At the r²SCAN level, the (001) surface of Tl2CdGeS4 (I-42m) (9.7 Å film) (remark: doubtful) shows an electron work function of 5.56 eV.
At the LDA level, a (100)-oriented surface of SbScY (P4/nmm, tetragonal) (6.4 Å film) shows an electron work function of 3.64 eV.
According to HSE03, a (100)-oriented surface of CoPd$_5$ (Cmmm, orthorhombic) (7.6 Å film) has an electron work function of 4.89 eV.
At the PBEsol level, a (11-20)-oriented surface of CIrV$_2$ (R3m, rhombohedral) (5.6 Å film) shows an electron work function of 4.29 eV.
At the r²SCAN level, a (11-20)-oriented surface of B$_4$Ni (R-3m, rhombohedral) (7.2 Å film) shows an electron work function of 5.16 eV.
According to LDA, the (110) surface of Sc5Co4Ga (P4/mmm) (8.8 Å film) has an electron work function of 4.03 eV.
According to HSE06, a (010) film of Y3FeAg (about 8 Å thick (on the ordered crystal's own axes)) has an electron work function of 2.86 eV.
At the HSE06 level, a (001)-oriented surface of Ag$_4$BaSb$_2$ (P4$_2$/mnm, tetragonal) (11.2 Å film) shows an electron work function of 4.12 eV.